Computed values

## magnesium oxide (MgO), defect pair of a hydrogen interstitial and a hydrogen interstitial (H(i)–H(i)), charge -1, spin 1/2, about D2h symmetry, nucleus: Mg with 2 H at 1.76 Å and 4 O at 2.03 to 2.14 Å, 1.76 Å from the atom with the most spin, mean of 2 alike
HSE06 results
remark: this charge is never the stable one; the sign means little, as η is near 1
e²qQ/h for ²⁵Mg: -5.81 MHz
quadrupole asymmetry parameter: 0.94